First-principles data

Calculations on Mo(PF$_{3}$)$_{6}$ on Mo(110) with 3.4 preadsorbed I atoms per nm² (1.75 nm² cell) with RPBE//rev-vdW-DF2 (remark: the same calculation in rev-vdW-DF2 missed its lab check on clean surfaces; a ligand is bound by another atom than usual; it binds differently on the clean surface) yield an E$_{ads}$ − E$_{ads}$(clean surface), positive if weaker of 0.34 eV.
With optB88-vdW//rev-vdW-DF2, we obtain for BH$_{2}$ adsorbed on Rh(111) precovered with hexafluoroacetylacetonate at 1.3 per nm² (1.57 nm² cell, hfac: hexafluoroacetylacetonate) (remark: the same calculation in rev-vdW-DF2 missed its lab check on clean surfaces; the clean surface's cell may differ in width) an E$_{ads}$ − E$_{ads}$(clean surface), positive if weaker of 0.00 eV.
Calculations on Ru(PhEt)(chd) adsorbed on Ru(10-15) precovered with 5.9 CO per nm² (1.69 nm² cell, PhEt: ethylbenzene, chd: 1,3-cyclohexadiene) with r2SCAN+rVV10//rev-vdW-DF2 (remark: the same calculation in rev-vdW-DF2 missed its lab check on clean surfaces; a bond is so stretched that an adsorbate may be little more than its pieces; an adsorbate's ring lies on the surface, and has nearly left its metal; an adsorbed state may be short-lived) yield an E$_{ads}$ − E$_{ads}$(clean surface), positive if weaker of 0.77 eV.
With optB88-vdW//rev-vdW-DF2, we obtain for AlH(CH$_{3}$)_ad on the Al$_{3}$Sc(111) facet terminated by both Al and Sc and already bearing CH$_{3}$ at a surface density of 8.6 nm⁻² (1.16 nm² cell) (remark: the same calculation in rev-vdW-DF2 missed its lab check on clean surfaces; the layer rearranges into a higher form than its reference, and a lower one may exist; an adsorbed state may be short-lived) an E$_{ads}$ − E$_{ads}$(clean surface), positive if weaker of 1.52 eV.